DFT-r2SCAN gives cleavage through a sheet of Ir on Mo sites in the (100) plane of Mo (space group Im-3m) (2.52 Ir per nm² or 1 per 4 primitive cells of the plane, neutral cell, cut between atomic planes 1.58 Å apart) (remark: this method missed its lab check; r2SCAN probably overstates the clean faces' magnetism) a change in the relaxed work of separation per Ir atom (its segregation energy from the crystal to the new surface, negative if it embrittles) of -1.54 eV and a relative change in the relaxed work of separation (from the pure crystal's) of -9.1 %.